Calculated properties

Task: estimate the RPBE result for Cr diffusion along the Σ5 (310)[001] symmetric tilt grain boundary in fcc Au (remark: the same calculation in r2SCAN missed its lab check; may depend on the cell's width; metastable, as the host can rebuild around the defect).
Answer: energy of interstitial or interstitialcy Cr above the most favourable Cr configuration there 0.56 eV